Simulation summary

vdW-DF-cx run on MnS2O6F2 (P-3), neutral S vacancy defect (Vac_S), 33-atom supercell, referenced to the pure elements (remark: doubtful: it includes the strain energy of another functional's geometry) finished: defect formation energy = 8.26 eV
PBEsol run on NaICl2 (R-3m), neutral I-on-Na antisite defect (I_Na), 28-atom supercell, referenced to the pure elements finished: defect formation energy = 4.38 eV
r2SCAN+rVV10 run on ZrNi8Zn3 (P3m1), neutral Zn vacancy defect (Vac_Zn) (next to 12 Ni and 4 Zn), 36-atom supercell, referenced to the pure elements finished: defect formation energy = 2.07 eV
TM run on ordered Ga0.25Al0.75N (P-4m2), neutral N vacancy defect (Vac_N) (next to 2 Al and 2 Ga), 32-atom supercell, referenced to the pure elements (remark: doubtful: it includes the strain energy of another functional's geometry) finished: defect formation energy = 4.52 eV
MACE-MPA-0 (machine-learned potential) run on Ca2Pt3AlGe4 (P-4m2), neutral H interstitial, 30-atom cell, from the pure elements finished: defect formation energy = 0.39 eV
PET-OMat-S (machine-learned potential) run on Hf3Ti3Ge2Si (P31m), neutral Hf-on-Ti antisite defect (Hf_Ti), 27-atom supercell, referenced to the pure elements finished: defect formation energy = 0.40 eV
SevenNet-l3i5+D3(BJ) (machine-learned potential) run on ordered Sn1.5Si1.5N4 (C2), neutral N vacancy defect (Vac_N) (site 3 of 4), 28-atom supercell, referenced to the pure elements finished: defect formation energy = 2.84 eV
PET-OMat-S (machine-learned potential) run on NbCrCo (Amm2), neutral Cr vacancy (site 2 of 3), 36-atom cell, from the pure elements finished: defect formation energy = 1.58 eV
r2SCAN+rVV10 run on MoFeIr6 (P4/mmm), neutral Fe-on-Ir antisite (next to 2 Fe, 8 Ir and 2 Mo), 32-atom cell, from the pure elements (remark: not the ground state; doubtful: it includes the strain energy of another functional's geometry) finished: defect formation energy = 0.45 eV
r2SCAN run on SnS (P21/m), neutral interstitial O atom (O_i), supercell of 32 atoms, under tin-rich conditions (remark: doubtful: it includes the strain energy of another functional's geometry) finished: defect formation energy = -0.58 eV
AM05 run on KInP (C2/m), neutral P vacancy defect (Vac_P), 36-atom supercell, referenced to the pure elements (remark: doubtful: it includes the strain energy of another functional's geometry) finished: defect formation energy = 1.85 eV
optB88-vdW run on TiSi3O8 (C2), neutral O vacancy defect (Vac_O) (site 1 of 4), 24-atom supercell, referenced to the pure elements (remark: doubtful: it includes the strain energy of another functional's geometry) finished: defect formation energy = 4.94 eV
r2SCAN run on Cd3STe2 (Imm2), neutral interstitial Li atom (Li_i), 30-atom supercell, referenced to the pure elements finished: defect formation energy = -0.10 eV
MACE-MPA-0 (machine-learned potential) run on YIn3Te4 (R-3m), neutral In vacancy (site 2 of 2), 32-atom cell, from the pure elements finished: defect formation energy = 0.31 eV
SevenNet-l3i5 (machine-learned potential) run on c-BN, neutral interstitial F atom (F_i), supercell of 54 atoms, under boron-rich conditions finished: defect formation energy = 6.82 eV
r2SCAN run on CoCuO3 (R-3), neutral Co vacancy, 40-atom cell, from the pure elements (remark: doubtful: the cells may be in different spin or electronic states, so their differences needn't come from the stated change) finished: defect formation energy = 3.85 eV